Calculated properties

SiO2 (P3121), α-quartz structure, in tension along [0001], other stresses relaxed / RPBE / true tensile stress at 12.5% strain: 15.1 GPa / true tensile stress at 15% strain: 19.0 GPa / true tensile stress at 17.5% strain: 23.2 GPa / true tensile stress at 20% strain: 27.5 GPa / true tensile stress at 22.5% strain: 32.1 GPa / true tensile stress at 25% strain: 36.9 GPa
Si-C cleavage by HF(aq) in Si(OH)3-CH2SiH3 (cluster model for SiC or SiCO), dissociative reaction path, 1 M etchant, 2 added explicit waters / PBE0-D3(BJ)/SMD//B3LYP-D4 (remark: this method missed its lab check; the change with temperature is unreliable) / lg(k/s⁻¹) per bond from Eyring theory at 80 °C and c(etchant) = 1 mol/L: -11.2
amorphous indium gallium zinc oxide with an atomic ratio of In:Ga:Zn = 2:1:2, O atom (bonded to 1 In and 2 Zn at 1.82 to 2.09 Å), sample 2, generated by quenching, no defect introduced / LAK on r²SCAN geometries (remark: such values missed their lab check; a learned potential made the glass) / ¹⁷O quadrupolar coupling constant C_Q: 4.79 MHz
InGaZnO4 (amorphous, quench rate = 3 K/ps), O atom (bonded to 1 In and 2 Ga; to 3 Ga without the defect; 3.50 Å from the defect) at an O vacancy (charge 0; the missing O was bonded to 3 Ga; nearest metals Ga at 1.7 Å, Ga at 1.9 Å, Ga at 2.4 Å, Ga at 2.8 Å and Zn at 3.3 Å) / r2SCAN meta-GGA (remark: not checked against measurements; a learned potential made the glass; with the core hole its sign may differ) / initial-state O 1s binding energy relative to the average for oxygen in the defect-free film: -0.14 eV / defect-induced initial-state shift in the O 1s binding energy of the same atom: -0.35 eV